Calculated properties

Within r2SCAN, (111) cleavage with B occupying interstitial sites on the fracture plane in Rh [Fm-3m, No. 225] (4.0 B per nm² or 1 per 4 primitive cells of the plane, neutral cell, cut between atomic planes 2.19 Å apart) (remark: r2SCAN probably overstates the clean faces' magnetism) is found to have a cleavage stress σ at an opening of 2.2 Å (unrelaxed) of 4.94 GPa.
Cleavage along a (0001) plane doped with Ga at Ru sites in Ru [P63/mmc, No. 194] (3.95 Ga per nm² or 1 per 4 primitive cells of the plane, neutral cell, cut between atomic planes 2.13 Å apart) was studied in r2SCAN (remark: r2SCAN probably overstates the clean faces' magnetism), where its cleavage stress σ at an opening of 0.25 Å (unrelaxed) equals 29.1 GPa, its cleavage stress σ at an opening of 0.45 Å (unrelaxed) equals 33.7 GPa, its cleavage stress σ at an opening of 0.54 Å (unrelaxed) equals 34.1 GPa, its cleavage stress σ at an opening of 0.65 Å (unrelaxed) equals 33.5 GPa, its cleavage stress σ at an opening of 0.9 Å (unrelaxed) equals 29.2 GPa and its cleavage stress σ at an opening of 1.4 Å (unrelaxed) equals 17.9 GPa.
Cleavage along the (111) plane of ZnSe [F-43m, No. 216] (cut between atomic planes 2.45 Å apart, with Zn outermost on one side and Se on the other) was studied in r2SCAN, where its cleavage stress σ at an opening of 0.15 Å (unrelaxed) equals 7.65 GPa, its cleavage stress σ at an opening of 0.3 Å (unrelaxed) equals 11.6 GPa, its cleavage stress σ at an opening of 0.45 Å (unrelaxed) equals 13.4 GPa, its cleavage stress σ at an opening of 0.6 Å (unrelaxed) equals 13.7 GPa, its cleavage stress σ at an opening of 0.8 Å (unrelaxed) equals 13.4 GPa and its cleavage stress σ at an opening of 1.05 Å (unrelaxed) equals 12.1 GPa.
Cleavage along the (001) plane of FeNi [P4/mmm, No. 123] (L10 structure, cut between atomic planes 1.77 Å apart, with Ni outermost on one side and Fe on the other) was studied in PBEsol, where its cleavage stress σ at an opening of 0.15 Å (unrelaxed) equals 19.2 GPa, its cleavage stress σ at an opening of 0.3 Å (unrelaxed) equals 30.6 GPa, its cleavage stress σ at an opening of 0.45 Å (unrelaxed) equals 36.4 GPa, its cleavage stress σ at an opening of 0.6 Å (unrelaxed) equals 38.2 GPa, its cleavage stress σ at an opening of 0.8 Å (unrelaxed) equals 36.3 GPa and its cleavage stress σ at an opening of 1.05 Å (unrelaxed) equals 30.7 GPa.